DFT results

* KNaC2N2 [C2/c, monoclinic]: DFT-r2SCAN (remark: doubtful: the cell and its end members may not have kept one structure) enthalpy of mixing ΔH_mix from the Pmmn end members NaCN and KCN -4.710 meV/atom